First-principles data

InGaS3 (space group No. 161), (11-20)-oriented surface, 12.9 Å film | PET-OMat-S (machine-learned potential) | surface energy: -0.1 J/m2
awaruite (Ni3Fe), (111)-oriented surface, 8.1 Å film | PW91 (remark: doubtful: it includes the strain energy of another functional's geometry) | surface energy: 2.0 J/m2
Ga3As2Sb (space group No. 44), (100)-oriented surface, 8.3 Å film | GGA-PBEsol | surface energy: 0.6 J/m2
ordered GaP0.6As0.4 (space group No. 160), (11-20)-oriented surface, 4.0 Å film | PET-MAD-S 1.6 (machine-learned potential) | surface energy: 0.6 J/m2
Y2Sc2Si3 (space group No. 187), (11-20)-oriented surface, 9.4 Å film | r²SCAN | surface energy: 1.1 J/m2
TiMo2 (space group Fmmm), (010) surface, 4.6 Å film | DFT-LDA (remark: doubtful: it includes the strain energy of another functional's geometry) | surface energy: 2.8 J/m2
YCuTe2 (space group No. 156), (11-20)-oriented surface, 8.6 Å film | DFT-LDA (remark: doubtful: it includes the strain energy of another functional's geometry) | surface energy: 0.7 J/m2
HfTiSi4 (space group F222), (110) surface, 6.3 Å film | GGA-PBEsol | surface energy: 2.4 J/m2
PtNiAl2 (space group No. 123), (110)-oriented surface, 6.3 Å film | SevenNet-l3i5 (machine-learned potential) | surface energy: 1.3 J/m2
ordered Sn0.5Ge0.5S0.5Se0.5 (space group No. 160), (11-20)-oriented surface, 4.0 Å film | GGA-PBEsol | surface energy: 0.2 J/m2
hexagonal lanthanum oxysulfide (space group No. 164), (11-20)-oriented surface, 4.1 Å film | PBE+D3 (remark: doubtful: it includes the strain energy of another functional's geometry) | surface energy: 1.0 J/m2
WGeSi (space group No. 123), (110)-oriented surface, 9.2 Å film | PET-OMat-S (machine-learned potential) | surface energy: 1.7 J/m2
Th2CoN3 (space group No. 71), (100)-oriented surface, 3.5 Å film | GGA-PBEsol | surface energy: 1.6 J/m2
MnCu (space group No. 166), (10-10)-oriented surface, 5.6 Å film | PET-MAD-S 1.6 (machine-learned potential) | surface energy: 2.4 J/m2
ordered Sn0.4Ge0.6Se0.2Te0.8 (space group No. 8), (010)-oriented surface, 4.2 Å film | r²SCAN (remark: doubtful: it includes the strain energy of another functional's geometry) | surface energy: 0.2 J/m2
fluorite-type strontium fluoride, (111)-oriented surface, 16.9 Å film | rev-vdW-DF2 (remark: doubtful: it includes the strain energy of another functional's geometry) | surface energy: 0.5 J/m2; vs measured: surface energy 0.42 J/m² (single crystal, (111) face, cleavage)
RuNiSi4 (space group P4/mmm), (101) surface, 6.4 Å film | r²SCAN (remark: doubtful: it includes the strain energy of another functional's geometry) | surface energy: 1.2 J/m2
ordered Sn0.5Ge0.5O2 (space group No. 14), (010)-oriented surface, 4.7 Å film | GGA-PBE | surface energy: 0.8 J/m2
ordered CoGe0.5Si0.5 (space group No. 4), (001)-oriented surface, 9.0 Å film | r²SCAN | surface energy: 2.0 J/m2
AgAl (space group No. 187), (11-20)-oriented surface, 7.3 Å film | EAM (force field) | surface energy: 1.1 J/m2
ordered Ga0.4Al0.6Sb0.8As0.2 (space group No. 160), (11-20)-oriented surface, 8.7 Å film | GGA-PBE | surface energy: 0.5 J/m2
wurtzite GaN (space group P63mc), (10-10) surface, 5.5 Å film | GGA-PBEsol | surface energy: 1.6 J/m2
Ta2O5 (space group Cmmm), (010) surface, 19.5 Å film | PET-OMat-S (machine-learned potential) | surface energy: 0.6 J/m2
zinc-blende copper(I) chloride, (110)-oriented surface, 5.6 Å film | PET-OMAD-S+D3(BJ) (machine-learned potential) | surface energy: 0.2 J/m2